Compound  Symmetry  Functional  Result
NaAs4O6I  P6/mmm  HSE06  calculated least direct gap 4.16 eV
cubic RbTaO$_3$  -  HSE06  calculated least direct gap 3.93 eV
cryolite-type Na$_3$ScCl$_6$  -  HSE06  calculated least direct gap 5.70 eV; density 2.25 g/cm³; energy above competing phases 13 meV/atom
NaLaTe$_2$  R$\bar{3}$m, #166  HSE06  calculated least direct gap 2.81 eV
delafossite LuAgO$_2$  R$\bar{3}$m, #166  HSE06  calculated least direct gap 4.34 eV
Rb$_2$SiF$_6$  Fm$\bar{3}$m, #225  r2SCAN  calculated least direct gap 8.29 eV
AsTe$_3$  C2, #5  r2SCAN+rVV10  calculated least direct gap 0.49 eV
RbSnBr$_3$  Pna2$_1$, #33  HSE06  calculated least direct gap 1.70 eV
LiLuO$_2$  I4$_1$/amd, #141  r2SCAN  calculated least direct gap 4.62 eV
LuBiO4  Cmmm  HSE06  calculated least direct gap 1.60 eV
Ba2Ag2O3  C2/m  HSE06  calculated least direct gap 3.48 eV
LiAs  P2$_1$/c, #14  HSE06  calculated least direct gap 1.24 eV